Simulation summary

Formula	Space group	Theory	Long-wavelength refractive index	Clamped-ion dielectric permittivity ε(∞)	n at 589 nm	Static electronic birefringence	Birefringence at a wavelength of 589 nm	Abbe value
C₁₁H₈N₄O₇	P1̄, #2	r²SCAN+rVV10 shifted to the HSE06 gap	1.91	3.66	2.07	0.641	0.857	5.2